{"compound": "AlHf4N3", "space_group": "P63/mmc", "system": "isolated In impurity", "method": "r2SCAN", "indium heat of solution [eV]": -0.31, "solution energy of In referenced to its chemical potential at saturation [eV]": -0.03, "volume change per In solute atom [Å3]": 3.9}
{"compound": "ScTiN2", "space_group": "R-3m", "system": "isolated In impurity", "method": "r2SCAN", "indium heat of solution [eV]": 2.38, "solution energy of In referenced to its chemical potential at saturation [eV]": 2.38, "volume change per In solute atom [Å3]": 7.1}
{"compound": "ScHfN2", "space_group": "R-3m", "system": "isolated In impurity", "method": "r2SCAN", "indium heat of solution [eV]": 2.49, "solution energy of In referenced to its chemical potential at saturation [eV]": 2.49, "volume change per In solute atom [Å3]": 2.2}
{"compound": "Y2Ge5", "space_group": "Pmmn", "system": "dilute In solute", "method": "r2SCAN", "indium heat of solution [eV]": 0.11, "solution energy of In referenced to its chemical potential at saturation [eV]": 0.11, "volume change per In solute atom [Å3]": 8.3}
{"compound": "Hf4N3", "space_group": "R3m", "system": "isolated In impurity", "method": "r2SCAN", "indium heat of solution [eV]": 1.61, "solution energy of In referenced to its chemical potential at saturation [eV]": 1.95, "volume change per In solute atom [Å3]": 3.0}
{"compound": "Ti4AlC3", "space_group": "P63/mmc", "system": "dilute In solute", "method": "r2SCAN", "indium heat of solution [eV]": -0.38, "solution energy of In referenced to its chemical potential at saturation [eV]": 0.03, "volume change per In solute atom [Å3]": 3.6}
{"compound": "HfZr3N2", "space_group": "P-3m1", "system": "isolated In impurity", "method": "r2SCAN", "indium heat of solution [eV]": 1.58, "solution energy of In referenced to its chemical potential at saturation [eV]": 2.59, "volume change per In solute atom [Å3]": 3.8}